* hydroxyl-terminated monoclinic HfO<sub>2</sub> (-111) (terminal OH: 2.3 nm⁻², bridging OH: 2.3 nm⁻², H<sub>2</sub>O: 2.3 nm⁻²), surface Hf atom (bonded to 6 O; 2.3 Å below the adsorbate-free surface's top heavy atom) beside intact adsorbed Hf(NEtMe)4, coverage 0.76 per nm²: r2SCAN ΔSCF on r2SCAN+rVV10 geometries (remark: its lab check passed, but had no case like this; its calibration, in a metal, may not carry over; at best metastable, as a reacted form is lower; a bond of the surface opens; less sure for a transition metal in a compound) binding energy E<sub>b</sub> of the hafnium 4f7/2 level with respect to the vacuum level of the surface without adsorbates (calibrated to one measured line) 20.88 eV